At the BEEF-vdW level, TiRhZn (P-3m1) shows a N(E) within ~0.4 eV of E_F of 0.615 states/eV per atom.